clean, unfunctionalized surface of amorphous HfO₂, tricarbonyl(trimethylenemethane)ruthenium adsorbed on a full inhibitor layer of aniline (bound by aniline → C6H6N* + H*; 1.7 per nm²), 1.19 nm² supercell by rev-vdW-DF2//r2SCAN+rVV10 (remark: not checked against measurements; one patch of a glass that a learned potential made) => molecular ΔE_ads (negative for binding) -0.64 eV